Simulation summary

## [Ce(NH₂O)(H₂O)₆]²⁺ complex in water, distorted dodecahedral, doublet, ligand bound by 1 O on N and 1 amine N; ligand, in any protonation state: hydroxylamine
ωB97M-V/SMD//B3LYP-D4 with no outer waters results
Wiberg bond order from Ce to the ligand's O on N: 0.72
Ce–ligand Wiberg bond order (amine N donor): 0.37
minimum cerium–water Wiberg bond index: 0.27
highest Wiberg bond index (WBI) between Ce and a coordinated water molecule: 0.30